Computed values

F2 O3 Sr4 (space group R-3m), (0001) slab by DFT-r2SCAN => surface energy γ 0.30 J m-2
Cd1 Hg2 Mg1 Te4 (space group I-42m), silver interstitial by r2SCAN+rVV10 (remark: may include the filling of a band) => Ag binding energy (one added atom) -1.26 eV
LiGaO2 (space group I41/amd), (100) surface by DFT-r2SCAN => ionization energy 6.05 eV
Ba3 O1 Zn1 (space group I4/mcm), (1 0 0) slab by RPBE => RPBE adsorption energy of N -0.68 eV
CsScReIr4Ge2 (space group P4/mmm) by DFT-r2SCAN => net magnetic moment μ 0.00 μB per atom
Cu1 O3 Ta1 (space group C2/m) by DFT-PBEsol => shear modulus 28 GPa, Young's modulus (Y) 71 GPa
Sn2Nb2O7 (space group C2/c), (100) surface by r2SCAN+rVV10 => ionization energy 5.50 eV
H16 Li12 Si1 (space group I-43m) by DFT-r2SCAN => theoretical direct band gap 3.10 eV
Al3 Au1 La1 (space group I4mm) by DFT-r2SCAN => ΔHf -0.72 eV/atom
Zn3(BO3)2 (space group Pnnm), (011) surface by r2SCAN+rVV10 => semilocal EA 2.86 eV, semilocal ionization energy 6.26 eV
Co2 Sc1 Si2 Zr1 (space group P21/m) by DFT-r2SCAN => mean energy for a set of vacant lattice sites 2.53 eV
Ga1 In1 S2 (space group Pmn21) by DFT-HSE06 => theoretical direct band gap 2.85 eV
Ho1 P2 Rh2 (space group I4/mmm) by DFT-r2SCAN => ρ 9.17 g/cm3, energy above the convex hull of competing phases 68 meV atom⁻¹, electronic DOS g(EF) 0.42 per eV per atom
Al1 H2 Na3 O9 P2 (space group C2/m) by DFT-r2SCAN => theoretical E_gap 5.31 eV
Mn1 Ni1 Sn1 (space group Cmcm), (1 1 2) slab by DFT-r2SCAN => surface energy γ 1.18 J m-2
Al2 Ga2 Mg1 Se6 Te2 Zn1 (space group P2) by r2SCAN+rVV10 => net magnetic moment μ 0.00 μB per atom